Calculations on SrCa2Tl2As4 (C2/m) (on the lattice of SrCa2In2As4) with DFT-r2SCAN yield a lowest optical phonon at the zone centre (negative if imaginary) of 42.33 cm⁻¹.

Calculations on BaCaAu2Ag2 (P-3m1, no. 164) (at a pressure of 4 GPa) with DFT-PBEsol yield a lowest optical phonon at the zone centre (negative if imaginary) of 53.42 cm⁻¹.

Calculations on Cd2HgZnTe4 (P3m1, no. 156) (shear strain of +6.75% between the [0001] and [11-20] directions) with DFT-PBEsol yield a lowest optical phonon at the zone centre (negative if imaginary) of 19.20 cm⁻¹.

With DFT-PBEsol, we obtain for barium orthovanadate (R-3m, no. 166) (+1.5% [1-100] uniaxial strain) a lowest optical phonon at the zone centre (negative if imaginary) of 26.03 cm⁻¹, a mean electronic relative permittivity of 4.018 and a long-wavelength refractive index (mean over directions) of 2.004.

Calculations on Nb5Mo (Cmmm, no. 65) (uniaxial [010] strain of -3.6%, laterally clamped) with DFT-PBEsol yield a lowest optical phonon at the zone centre (negative if imaginary) of 127.9 cm⁻¹.

Calculations on LiMoOsGa (F-43m, no. 216) with DFT-r2SCAN yield a lowest optical phonon at the zone centre (negative if imaginary) of 178.7 cm⁻¹.

Calculations on NaAgCdSiO4 (I-4) with SevenNet-l3i5 (machine-learned potential) yield a lowest optical phonon at the zone centre (negative if imaginary) of 52.46 cm⁻¹.

Calculations on Rb2HgBr3Cl (Cm, no. 8) with DFT-HSE06 yield a lowest optical phonon at the zone centre (negative if imaginary) of -29.43 cm⁻¹.

Calculations on In3GaBi4 (P-4m2) with DFT-HSE06 yield a lowest optical phonon at the zone centre (negative if imaginary) of 25.52 cm⁻¹.

Calculations on MgIn3 (I4/mmm) (on the lattice of TiIn3) with PET-OMAD-S (machine-learned potential) yield a lowest optical phonon at the zone centre (negative if imaginary) of 73.28 cm⁻¹.

Calculations on AgIn3Sb2Te2 (P-4m2, no. 115) (+1% equibiaxial strain in (001)) with DFT-r2SCAN yield a lowest optical phonon at the zone centre (negative if imaginary) of 29.28 cm⁻¹.

With HISS, we obtain for La2CdAl7 (P4mm, no. 99) a lowest optical phonon at the zone centre (negative if imaginary) of 31.33 cm⁻¹.

With DFT-PBEsol, we obtain for Cd3Sn3S2Se4 (P-3m1, no. 164) a lowest optical phonon at the zone centre (negative if imaginary) of 37.76 cm⁻¹.

Calculations on Be2SSe (I-42d) (at 4 GPa) with DFT-r2SCAN yield a lowest optical phonon at the zone centre (negative if imaginary) of 167.5 cm⁻¹, a mean electronic relative permittivity of 5.353, a long-wavelength refractive index (mean over directions) of 2.314 and a birefringence (extraordinary less ordinary index) of 0.000.

With DFT-PBEsol, we obtain for Na2InGaH4 (Amm2, no. 38) (+0.8% [001] uniaxial strain) a lowest optical phonon at the zone centre (negative if imaginary) of -32.47 cm⁻¹.

Calculations on KAlSbH (R3m, no. 160) (-2% equibiaxial strain in (0001)) with DFT-PBEsol yield a lowest optical phonon at the zone centre (negative if imaginary) of 88.67 cm⁻¹, a mean electronic relative permittivity of 6.998, a long-wavelength refractive index (mean over directions) of 2.645 and a birefringence (extraordinary less ordinary index) of -0.664.